First-principles data

With DFT (PBE), we obtain for L10 MnGa a mean density of states in a window of roughly ±0.2 eV centred on E_F of 0.470 states/eV per atom, an average v_F of 5.193 10⁵ m/s, a spin polarisation in the vicinity of the Fermi level of -28.13 % and a maximum spin magnetic moment on a single atom of 2.473 μ_B. With DFT (PBEsol), we obtain for the (10-10) facet of ScAuGe [P63mc] (3.7 Å thin film) a surface energy of 1.59 J m-2. Calculations on a neutral O vacancy (site 3 of 4) in ordered Ge0.25Si0.75O2 [P2/m] (48-atom supercell, referenced to the pure elements) with TPSS (remark: doubtful: it includes the strain energy of another functional's geometry) yield a formation energy of 6.60 eV. Calculations on zinc-blende tin monocarbide with vdW-DF-cx yield a polycrystalline longitudinal sound velocity of 5.811 km/s, an aggregate shear-wave velocity V_S of 3.491 km/s and a θ_D from the mean sound velocity of 451.4 K. Calculations on neutral antisite Ga on the Se sublattice in a sheet of gallium(II) selenide (GaSe) (cell size N_atoms = 36) with DFT (r2SCAN) yield a computed widest gap in the density of states around E_F of 1.009 eV and a computed energy separation between the highest filled and lowest empty states of 0.000 eV. With MEAM (force field), we obtain for the (100) facet of Pd2Ni3 [C2/m] (3.7 Å thin film) a surface energy of 1.67 J m-2. Calculations on the (100) surface of PtCu5 [C2/m] (20.9 Å film) with DFT (PBEsol) yield an electron work function of 4.66 eV. With DFT (PBE), we obtain for the (001) facet of cubic zirconium oxide sulfide (5.7 Å thin film) a surface energy of 1.08 J m-2.